beta-Si3N4, oxygen interstitial next to a hydrogen interstitial, spin magnetic moments of 1 and 0 μB in charge states 0 and -1, respectively, metastable in charge state 0 / HISS (remark: one charge is never the lowest (negative U); such values missed their lab check) / relaxation energy (charge 0, from the geometry of charge -1) 1.49 eV / Huang Rhys factor (charge 0, from the geometry of charge -1) 31 / effective phonon energy (charge 0, along the 0/-1 configuration coordinate) 44 meV / relaxation energy (charge -1, from the geometry of charge 0) 1.52 eV / Huang Rhys factor (charge -1, from the geometry of charge 0) 31 / effective phonon energy (charge -1, along the 0/-1 configuration coordinate) 45 meV
monoclinic HfO2, hydrogen interstitial, spin magnetic moments of 0 and 1 μB in charge states +1 and 0, respectively, metastable in charge state 0 / r2SCAN meta-GGA (remark: one charge is never the lowest (negative U); one charge would lose its carrier to a band; from an extrapolated curve; such values missed their lab check) / relaxation energy (charge 0, from the geometry of charge +1) 0.59 eV / Huang Rhys factor (charge 0, from the geometry of charge +1) 18